{"formula": "behoite (beryllium hydroxide)", "xc": "r²SCAN, averaged at 300 K, over all directions", "mean hole mass [mₑ]": 4.16}
{"formula": "phoenicochroite (basic lead chromate)", "xc": "r²SCAN, averaged at 300 K, over all directions", "mean hole mass [mₑ]": 2.00}
{"formula": "Ag₂CdSnSeS₃", "sg": "Cm, monoclinic", "xc": "r²SCAN+rVV10, without spin-orbit coupling, averaged at 300 K, over all directions", "mean hole mass [mₑ]": 0.72}
{"formula": "Sc2Ge2O7", "sg": "Fd-3m", "xc": "r²SCAN, averaged at 300 K, over all directions", "mean hole mass [mₑ]": 2.32}